1. MgScTi4Co6 (space group I4/mmm): rVV10 volume 13.8 Å³/atom